Computed values

Q: What does r2SCAN+rVV10 give for a free-standing (-111) film of 6 cation layers cut from monoclinic (P21/c) ZrO2 (bare, doped with 2 Y for Zr and 1 O vacancy per 44 Å² cell, dopants in the middle layers) (remark: not checked against measurements; the k-mesh can miss a band edge)?
A: The ionisation energy (face with the higher vacuum level) is 6.86 eV, the ionisation energy (face with the lower vacuum level) is 6.45 eV, the electron affinity (face with the higher vacuum level) is 3.33 eV, the electron affinity (face with the lower vacuum level) is 2.92 eV and the calculated band gap (counting any surface states) is 3.53 eV.

Q: What does r2SCAN+rVV10 give for the reaction MoCl4* → MoCl3* + Cl* (further dissociation; following MoCl5 → MoCl4* + Cl*; the grafted Mo is bonded to four Al of the surface) on bare Al(111) (1.10 nm² cell) (remark: other bonds change too; the saddle covers only part of the step; the saddle may be that of another motion)?
A: The Mo-Cl distance at the transition state (a bond that the reaction breaks) is 4.47 Å and the lower bound on the transition state's imaginary frequency is 46 cm-1.